Calculated properties

| compound | symmetry | functional | remark | energy of formation [eV/atom] |
|---|---|---|---|---|
| molybdenum ruthenium aluminum nitride Mo₄RuAlN₂ | P6̄m2 | TM | doubtful: it includes the strain energy of another functional's geometry | -0.2 |
| calcium platinum antimonide Ca₂Pt₃Sb | R3̄m | r²SCAN+D3(BJ) | - | -1.0 |
| calcium palladium phosphide CaPd₂P₄ | I4/mmm | BEEF-vdW | - | -0.5 |
| TiRu2In | Fm-3m | PET-OMat-S (machine-learned potential) | - | -0.3 |